[rev-vdW-DF2] reaction Ru(C2H5)Cp(CO)2* → RuCp(CO)2* + C2H5* on Ru(10-15) precovered with 1.8 (Cp) per nm², cell cross-section 1.69 nm^2 (remark: the barrier may be far too high, as the path may not begin at the reactant's lowest pose): ruthenium-carbon distance in the activated complex (bond being broken) = 2.85 angstrom, absolute value of the transition-state imaginary frequency, frozen slab = 163 cm⁻¹, total net Bader charge of the adsorbed species in the TS geometry = -0.85 e, change in forward activation energy on including zero-point energy = -0.11 eV